{"compound": "ordered Ta0.5Nb2.5Mo3Al2", "space_group": "C2", "system": "+2.4% (001) biaxial strain", "method": "SevenNet-l3i5 (machine-learned potential)", "strain-induced change in total energy [meV/atom]": 20.60, "mean biaxial stress (tension positive) [GPa]": 8.099}
{"compound": "MnFe4B2P", "space_group": "I4/mcm", "system": "-1.5% biaxial strain in the (100) plane", "method": "DFT (LDA)", "D(E) averaged from about 0.4 eV below to about 0.4 eV above EF [states/eV per atom]": 1.101, "spin polarization P close to the Fermi level [%]": -12.36, "max. atomic spin moment ms [μB]": 1.544}
{"compound": "TaOS", "space_group": "Pmn21", "system": "at 6 GPa", "method": "DFT-PBE", "D(E) averaged from about 0.2 eV below to about 0.2 eV above EF [states/eV per atom]": 0.482}
{"compound": "Ca3 O4 Zn1", "space_group": "P4/mmm", "method": "DFT-PBEsol", "bulk modulus B0 [GPa]": 121}
{"compound": "ordered CoPdSi0.5Ge0.5", "space_group": "P3m1", "method": "PET-OMat-S (machine-learned potential)", "remark": "doubtful: it relaxed to a cell whose proportions differ from the given one's by over 8%", "lowest ω_opt(Γ) (< 0 if imaginary) [1/cm]": 113.2}
{"compound": "Ni1 Se1 Sn1", "space_group": "P213", "system": "(111)-plane biaxial strain: -3%, cell clamped out of plane", "method": "DFT-PBE", "D(E) averaged from about 0.4 eV below to about 0.4 eV above EF [states/eV per atom]": 0.321, "mean biaxial stress (tension positive) [GPa]": -7.312}
{"compound": "Al1 Co1", "space_group": "R-3m", "system": "spin polarisation off", "method": "DFT-r2SCAN", "D(E) averaged from about 0.4 eV below to about 0.4 eV above EF [states/eV per atom]": 0.981}
{"compound": "Co3 Ge2 Hf3 Si1", "space_group": "P-6", "method": "DFT-r2SCAN", "remark": "doubtful", "max. atomic spin moment ms [μB]": 0.521}